First-principles data

Task: estimate the HSE06 result for an O vacancy with added 2 H near the interface of amorphous SiO2 on amorphous InGaZnO4 (model 2) (5.7 Å into the amorphous SiO2 from interface 2) (remark: one site in one model; the passivant doesn't stay bonded at the defect; includes a wider rearrangement of the stack; an unsure charge correction; not checked against measurements).
Answer: binding energy (positive if bound) relative to 2 separate atoms of interstitial H 5.0 Å into the amorphous SiO2 (Fermi level at the VBM of amorphous InGaZnO4) 1.21 eV